Simulation summary

r2SCAN meta-GGA predicts that PtTe (space group P6₃/mmc) has a theoretical density of 12.25 g/cc, a mean nearest-neighbour (NN) spacing of 2.816 Å, an a-axis lattice constant of 4.240 Å, a unit-cell parameter c of 5.620 Å and a ⟨d_NN⟩ (Pt site, 8-fold coordination) of 2.819 Å. Experimentally, it has a = 4.138, c = 5.461 Å (NiAs type).
GGA-PBEsol predicts that Co₈Pt (space group I4/mmm) (+1% [110] uniaxial strain) has a magnetic moment per atom of 1.5 μ_B/atom.
MGGAC predicts that C15 TiCr₂ (+1.2% [111] uniaxial strain) (remark: doubtful: the k-mesh, or the interpolation on it, may be too coarse) has a density of states within about 0.2 eV of the Fermi energy of 0.479 states/eV per atom.
PET-OMAD-S (machine-learned potential) predicts that CaSc₂CSn (space group P4/mmm) has an E_f of -0.6 eV per atom.
vdW-DF-C09 gives NbIr8 (space group I4/mmm) a density of states within about 0.2 eV of the Fermi energy of 0.878 states/eV per atom.
PET-MAD-S 1.6+D3(BJ) (machine-learned potential) gives Zn₂Hg₄SSe₅ (space group P3m1) a bulk modulus B_0 of 54 GPa.
HSE06 hybrid DFT gives Mn₃IrRhSe₈ (space group Cm) (at 1 gigapascals) (remark: not the ground state) a magnetic moment per atom of 0.8 μ_B/atom.
GGA-PBEsol gives NiCoSe3 (space group Cmc21) a calculated band gap E_g of 0.0 eV.
PET-OMat-S (machine-learned potential) predicts that Nb₅CrMn₄ (space group P4/mmm) (remark: without LO-TO splitting) has a highest phonon wavenumber at q = 0 (without LO–TO splitting) of 295 1/cm.
r2SCAN meta-GGA predicts that LaPtAlO₆ (space group P312) ((101̄0)-plane biaxial strain: -2%) has a density of states within about 0.2 eV of the Fermi energy of 0.870 states/eV per atom, a total energy per atom referenced to zero strain of 7.205 meV per atom and an average of the two in-plane principal stresses (tension taken as positive) of -4.343 GPa.
GGA-PBEsol gives Ag₂In₂STe₃ (space group C2) (at 3 gigapascals) a mean atomic volume of 28 Å3/atom.
r2SCAN meta-GGA gives TiPtSi (space group Pnma) an E_f of -1.1 eV per atom.
DFT-LDA predicts that chalcopyrite AgAlS2 (space group I-42d) has an E_f of -0.8 eV per atom.
MS-PBEl predicts that GdCuF6 (space group R-3m) (on the lattice of LaCuF6) (remark: doubtful) has a m_h* (harmonic average over directions) of 1.450 m_e.
DFT-LDA gives CsRbBr2I4 (space group R-3m) a single-crystal elastic constant C13 of 2.39 GPa, a single-crystal elastic constant C33 of 67.36 GPa, a single-crystal elastic constant C44 of 2.82 GPa, a ν_H of 0.355, a v_L (polycrystal) of 2.389 km s⁻¹ and a polycrystalline shear wave velocity of 1.131 km s⁻¹.
GGA-PBEsol gives Sr₄Pd₂Au (space group R3̄m) (R3̄m ordering, 100% unlike pairs) a density of states within about 0.4 eV of the Fermi energy of 0.557 states/eV per atom.